Computed values

We ran optB88-vdW//r2SCAN+rVV10 on (tert-butylimido)tris(dimethylamido)tantalum adsorbed on a full inhibitor layer of butanethiol (bound by BuSH → C4H9S* + ½ H2; 6.1 per nm²) on clean W(110) surface (lateral cell area: 1.48 nm²) (remark: not checked against measurements) and found that its molecular adsorption energy (negative if bound) is -0.80 eV. We ran optB88-vdW//r2SCAN+rVV10 on dicarbonyl(cyclopentadienyl)(ethyl)ruthenium adsorbed on a full inhibitor layer of butanethiol (bound by BuSH → C4H9S* + ½ H2; 6.1 per nm²), less one molecule per cell, on clean Cu(111) surface (lateral cell area: 1.48 nm²) (remark: not checked against measurements) and found that its molecular adsorption energy (negative if bound) is -0.73 eV. When tricarbonyl(trimethylenemethane)ruthenium adsorbed on a full inhibitor layer of aniline (bound by aniline → aniline*; 3.3 per nm²), less one molecule per cell, on non-crystalline HfO2 with an areal fluorine density of 6.7 atoms nm⁻² (lateral cell area: 1.19 nm²) is calculated with HSE06-D3(BJ)//r2SCAN+rVV10 (remark: not checked against measurements; one patch of a glass that a learned potential made; the slab has a lower form), the molecular adsorption energy (negative if bound) is -0.79 eV. When bis(ethylcyclopentadienyl)ruthenium adsorbed on a full inhibitor layer of (3-aminopropyl)triethoxysilane (bound by APTES + H* → SiC7H18NO2* + C2H6O; 0.7 per nm²) on methylated amorphous SiO2 (a model of SiOCH), with 2.8 Si-CH3 and 1.4 OH per nm² (1.45 nm² cell) is calculated with ωB97M-V//r2SCAN+rVV10 (remark: not checked against measurements; one patch of a glass that a learned potential made; the slab may have a lower form), the molecular adsorption energy (negative if bound) is -0.94 eV. We ran rev-vdW-DF2//r2SCAN+rVV10 on bis(ethylcyclopentadienyl)ruthenium adsorbed on a full inhibitor layer of diethyl disulfide (bound by Et2S2 → 2 C2H5S*; 2.8 per nm²) on bare (100) face of TiN (lateral cell area: 1.78 nm²) (remark: not checked against measurements; its electronic state is in doubt) and found that its molecular adsorption energy (negative if bound) is -0.55 eV. We ran r2SCAN+rVV10 on bis(ethylcyclopentadienyl)ruthenium adsorbed on a full inhibitor layer of 1-hexene (bound by BuCHCH2 → C6H11* + ½ H2; 4.4 per nm²) on clean Ru(0001) surface (lateral cell area: 1.57 nm²) (remark: not checked against measurements) and found that its molecular adsorption energy (negative if bound) is -0.80 eV. When diethylzinc adsorbed on a full inhibitor layer of (dimethylamino)trimethylsilane (bound by SiMe3(NMe2) + H* → SiC3H9* + C2H7N; 2.7 per nm²) on amorphous Al2O3 with 7.2 OH/nm² (lateral cell area: 1.11 nm²) is calculated with ωB97M-V//r2SCAN+rVV10 (remark: not checked against measurements; one patch of a glass that a learned potential made; the slab has a lower form), the molecular adsorption energy (negative if bound) is -0.81 eV.